First-principles data

According to r2SCAN, an O atom (bonded to 2 In and 1 Zn; to 3 In and 1 Zn without the defect; 2.86 Å from the defect) at interstitial H (charge -1; as H on metal; nearest metals In at 1.8 Å, In at 1.9 Å, Zn at 2.9 Å, In at 3.0 Å and In at 3.2 Å) in amorphous In-Zn oxide (In:Zn = 2:1) (remark: such values missed their lab check; a learned potential made the glass; usually not the lowest form at this charge) has a ¹⁷O quadrupolar coupling constant C_Q of 3.66 MHz and an asymmetry parameter η of the electric field gradient tensor of 0.72. At the HSE06 on r2SCAN geometries level, an O atom (bonded to 1 In, 1 Ga and 2 Zn; 3.05 Å from the defect) at an O vacancy (charge +2; the missing O was bonded to 1 In and 2 Ga; nearest metals In at 2.2 Å, Ga at 2.4 Å, Ga at 2.8 Å, Ga at 2.9 Å and Zn at 3.0 Å) in amorphous indium gallium zinc oxide with an atomic ratio of In:Ga:Zn = 1:3:2 (remark: such values missed their lab check; a learned potential made the glass) shows a ¹⁷O quadrupolar coupling constant C_Q of 2.04 MHz. At the r2SCAN level, an O atom (of a hydroxyl; neighbours In at 2.16 Å (which has 6 O), Zn at 2.21 Å (5 O), In at 2.27 Å (6 O); H at 0.993 Å; 0.99 Å from the defect) at interstitial H (charge -1; as a hydroxyl; nearest metals Zn at 2.4 Å, Ga at 2.4 Å, In at 2.6 Å, In at 2.8 Å and Zn at 3.0 Å) in amorphous indium gallium zinc oxide with an atomic ratio of In:Ga:Zn = 2:1:3 (remark: such values missed their lab check; a learned potential made the glass; metals trap two of the electrons, and in HSE06 such forms are almost never as stable as charge +1; the sign means little, as η is near 1) shows a ¹⁷O quadrupolar coupling constant C_Q of -4.57 MHz and an asymmetry parameter η of the electric field gradient tensor of 0.85. At the r2SCAN level, an O atom (bonded to 2 Ga and 2 Zn; 3.57 Å from the defect) at an O vacancy (charge 0; the missing O was bonded to 2 Ga and 2 Zn; nearest metals Zn at 2.1 Å, Ga at 2.2 Å, Ga at 2.2 Å, Zn at 2.3 Å and Ga at 3.5 Å) in amorphous gallium zinc oxide with an atomic Ga:Zn ratio of 2:1 (remark: such values missed their lab check; a learned potential made the glass) shows a ¹⁷O quadrupolar coupling constant C_Q of -3.03 MHz and an asymmetry parameter η of the electric field gradient tensor of 0.39.